Calculated properties

Compound	Space group	System	Method	Remark	Unpaired electrons (charge +1)	Unpaired electrons (charge 0)	Local moment on the Ar atom (charge +1, in its PAW sphere) [μB]
ordered Sc0.125Al0.875N	Cm	Ar interstitial, alloy with an ordered atomic arrangement	r²SCAN	the spin is unsure; a lower state may be missing	1	0.0	0.13